compound  system  method  remark  result
gaseous MoCpBr⁻  doublet, anion of: bromo(cyclopentadienyl)molybdenum  PBE0-D3(BJ)//ωB97X-D3(BJ)  -  electronic energy of the sextet relative to the doublet 0.07 eV
bare a-Al₂O₃ slab  reaction Al* + 3 Hacac(g) → Al vacancy holding 3 H + Al(acac)3(g) at a top Al atom (originally bonded to 3 O), 1.11 nm² cell  ωB97M-V//r2SCAN+rVV10  r2SCAN+rVV10 missed its lab check on which materials etch; one patch of a glass that a learned potential made  overall energy of reaction per atom etched -3.93 eV
clean Si₀.₅Ge₀.₅(001)-(2×1), coherently strained to the Si lattice constant (−2.0%)  reaction AsH3(g) → AsH2* + H* (dissociative adsorption; AsH2 goes to the Ge atom and H to the Si atom) at the two atoms of one dimer (bare Si and bare Ge), 2.36 nm² cell  transition-state theory on RPBE//r2SCAN+rVV10  r2SCAN+rVV10 missed its lab check on barriers; a higher saddle may lie on the way; one random arrangement of the alloy; the adsorbed state is at another site  log10 of the rate constant in s⁻¹ from the adsorbed state at 400 °C 5.8; log10 of the rate constant in s⁻¹ from the adsorbed state at 600 °C 7.6; log10 of the rate constant in s⁻¹ from the adsorbed state at 800 °C 8.6; log10 of the rate constant in s⁻¹ from the adsorbed state at 1000 °C 9.4
gas-phase reaction Al(C2H5)2(dmap) → AlH(C2H5)(dmap) + C2H4  dmap: 1-dimethylamino-2-propoxide  ωB97M-V//PBE0-D3(BJ)  this method missed its lab check on main-group barriers  single-step activation enthalpy at 298 K 203.5 kJ mol⁻¹